| Formula | Space group | Functional | Calculated bandgap minus the depth of the self-trapped hole (STH) level [eV] |
|---|---|---|---|
| Rb$_{4}$Ba$_{4}$TiNb$_{2}$WO$_{17}$ | P1 | derived from HSE06, and from the study of self-trapping (r2SCAN, with the carrier's self-interaction removed) | 2.26 |
| CdHPO3 | R-3 | derived from HSE06, and from the study of self-trapping (r2SCAN, with the carrier's self-interaction removed) | 3.15 |
| double perovskite BiNaCs$_{2}$Cl$_{6}$ | - | derived from HSE06, and from the study of self-trapping (r2SCAN+rVV10, with the carrier's self-interaction removed) | 3.23 |
| RbNbB2O6 | Pna21 | derived from HSE06, and from the study of self-trapping (r2SCAN, with the carrier's self-interaction removed) | 2.37 |
| Ba3NbVO7(O2) | P1 | derived from HSE06, and from the study of self-trapping (r2SCAN, with the carrier's self-interaction removed) | 2.60 |
| Li$_{2}$La$_{8}$Si$_{6}$O$_{26}$ | P$\bar{6}$ | derived from HSE06, and from the study of self-trapping (r2SCAN, with the carrier's self-interaction removed) | 2.09 |
| Na2O2 | P-62m | derived from HSE06, and from the study of self-trapping (r2SCAN+rVV10, with the carrier's self-interaction removed) | 1.52 |
| ilmenite NaSbO3 | R-3 | derived from HSE06, and from the study of self-trapping (r2SCAN+rVV10, with the carrier's self-interaction removed) | 2.18 |
| RbSbO$_{3}$ | P6$_{3}$22 | derived from HSE06, and from the study of self-trapping (r2SCAN+rVV10, with the carrier's self-interaction removed) | 1.79 |
| ordered CsIn$_{0.5}$Ga$_{0.5}$F$_{3}$ | Fm$\bar{3}$m | derived from HSE06, and from the study of self-trapping (r2SCAN+rVV10, with the carrier's self-interaction removed) | 1.84 |
| SiHSeF | Pm | derived from HSE06, and from the study of self-trapping (r2SCAN+rVV10, with the carrier's self-interaction removed) | 3.53 |
| Sr2Ca3V3O13 | P1 | derived from HSE06, and from the study of self-trapping (r2SCAN+rVV10, with the carrier's self-interaction removed) | 1.56 |
| Pb$_{2}$Si$_{15}$O$_{32}$ | P1 | derived from HSE06, and from the study of self-trapping (r2SCAN, with the carrier's self-interaction removed) | 2.99 |
| RbOH | Cmc2$_{1}$ | derived from HSE06, and from the study of self-trapping (r2SCAN, with the carrier's self-interaction removed) | 2.15 |
| Li$_{2}$La$_{6}$Y$_{2}$Si$_{6}$O$_{26}$ | P$\bar{1}$ | derived from HSE06, and from the study of self-trapping (r2SCAN, with the carrier's self-interaction removed) | 2.29 |
| CuAlBr4 | P-42c | derived from HSE06, and from the study of self-trapping (r2SCAN+rVV10, with the carrier's self-interaction removed) | 3.77 |